Calculated properties

Calculations on SnGa<sub>4</sub>O<sub>8</sub> (C2/m, monoclinic) with ensemble Monte Carlo (on r2SCAN's valleys corrected by HSE06) yield an average electron transit velocity for the first 50 nm traveled in a 20 kV/cm field of 0.41 10⁷ cm/s and an electron drift velocity under an applied field of 20 kV/cm of 0.462 10⁷ cm/s. Calculations on ZnPt3O6 (Cmmm) with r2SCAN+rVV10 yield a magnetic moment of 0.0 μB/atom. With r2SCAN, we obtain for Pb2Lu2O7 (Fd-3m) a LTC in the direction of easiest heat flow at 300 K from the phonon Boltzmann equation at the r2SCAN level of 2.72 W m⁻¹ K⁻¹. With perturbation theory (r2SCAN), we obtain for In<sub>2</sub>SiTe (I-42d, tetragonal) (temperature: 600, bands: hse06, carriers: electrons, doping: 19) an ion-clamped dielectric constant passed to AMSET of 11.8. With r2SCAN, we obtain for Sc<sub>2</sub>ZnS<sub>4</sub> (Fd-3m, cubic) a LTC in the direction of easiest heat flow at 300 K from the phonon Boltzmann equation at the r2SCAN level of 9.07 W m⁻¹ K⁻¹ and a r2SCAN isotope effect P = (κ<sub>pure</sub> − κ<sub>nat</sub>)/κ<sub>nat</sub> on the lattice thermal conductivity at 300 K of 0.79 %. Calculations on MgBeTe2 (I-42d) with Boltzmann equation in r2SCAN yield a max-to-min anisotropy ratio of the phonon thermal conductivity at 300 K from r²SCAN BTE calculations of 1.14, a lattice contribution to the thermal conductivity along the least conducting axis at 300 K, calculated by solving the BTE with the r²SCAN functional of 14.63 W m⁻¹ K⁻¹, an average frequency-normalised phonon broadening at 300 K at the r2SCAN level of 0.5 % and a r2SCAN BTE lattice thermal conductivity at 300 K, averaged over x, y and z of 16.02 W m⁻¹ K⁻¹. With r2SCAN, we obtain for Ga<sub>2</sub>BaO<sub>4</sub> (P6<sub>3</sub>, hexagonal) an enthalpy of formation of -2.4 eV per atom. Calculations on Ga3AlP4 (I-42m) with an optimally tuned hybrid (PBE-based) yield a tuned short-range exact-exchange admixture of 23.9 % and a Wannier spread Ω of the orbital used for tuning of 3.33 Å². With r2SCAN+rVV10, we obtain for SrSn3Se4 (Pm-3m) an enthalpy of formation of -0.9 eV per atom. With HSE06, we obtain for Li2SnSe3 (Cc) a magnetic moment of 0.0 μB/atom. Calculations on GaSiO<sub>3</sub> (P-31m, trigonal) (temperature: 300, grain: 20) with Boltzmann equation in PET-MAD, on a structure that the potential relaxed and DFT didn't yield a MLIP-BTE ⟨κ<sub>lat</sub>⟩ at 300 K of 26.41 W m⁻¹ K⁻¹, a maximum directional lattice thermal conductivity κ<sub>lat</sub> at T = 300 K (BTE with MLIP force constants) of 27.20 W m⁻¹ K⁻¹, a Boltzmann-transport lattice thermal conductivity κ<sub>l</sub> along the poorest-conducting direction at 300 K from a machine-learned force field of 26.01 W m⁻¹ K⁻¹, a κ<sub>L</sub>,max/κ<sub>L</sub>,min at 300 K (MLIP, BTE) of 1.05, an orientation-averaged phonon thermal conductivity at 300 K excluding phonon-isotope scattering (BTE with MLIP force constants) of 26.74 W m⁻¹ K⁻¹ and a phonon ⟨Γ/ω⟩ at 300 K (MLIP, BTE) of 1.20 %. With r2SCAN, we obtain for SnRuMg<sub>2</sub> (P6<sub>3</sub>/mmc, hexagonal) a majority-minus-minority spin polarisation of the current of 0.00 %, an ω<sub>p</sub>,min over all directions of 3.34 eV, an ω<sub>p</sub> (maximum over directions) of 4.94 eV, a ρ<sub>0λ</sub> of 13.6 10⁻¹⁶ Ω m², a resistivity times electron mean free path along the axis where the product is smallest of 12.2 10⁻¹⁶ Ω m² and a ρ × λ (worst-case axis) of 17.5 10⁻¹⁶ Ω m². Calculations on GaAg<sub>2</sub>Te<sub>3</sub> (Cc, monoclinic) with Boltzmann equation in r2SCAN+rVV10 yield a mean phonon Γ/ω (r2SCAN+vdW, 300 K) of 3.3 %. Calculations on a (211) slab of Fe<sub>4</sub>NbZr (F-43m, cubic) with r2SCAN yield a surface energy per unit area of 2.6 J/m². Calculations on a (100) slab of perovskite SnCaO<sub>3</sub> with r2SCAN yield a surface energy per unit area of 1.5 J/m². With r2SCAN, we obtain for NaGaTe2 (I-42d) a V/N of 34 Å^3/atom.